Calculated properties

| formula | space group | system | method | result |
|---|---|---|---|---|
| TaSn$_{2}$ | P6$_{2}$22 | - | r2SCAN+SOC | average DOS within approximately ±0.2 eV of the Fermi level 0.471 states/eV per atom |
| Sc$_{4}$Bi$_{3}$Se | Cmmm | P = 3 GPa | vdW-DF-cx | average DOS within approximately ±0.2 eV of the Fermi level 0.377 states/eV per atom |
| I | I4/mmm | - | vdW-DF3-opt1 | average DOS within approximately ±0.2 eV of the Fermi level 0.470 states/eV per atom |
| BaCuTiH$_{6}$ | F-43m | lattice fixed to that of SrCuTiH$_{6}$ | AM05 | average DOS within approximately ±0.2 eV of the Fermi level 0.847 states/eV per atom; spin polarization near E$_{F}$ 83.14 %; maximum local spin moment 0.852 Bohr magnetons |